crystal	system	functional	remark	formation energy (against Ru(s), CH4(g), NH3(g), H2O(g) and H2(g)) [eV]
Ru(Me-amd)(CO) adsorbed on Ru(10-11)	Me-amd: N,N'-dimethylacetamidinate	rev-vdW-DF2	this method missed its lab check; close to its periodic image, so may depend on the cell's size	3.68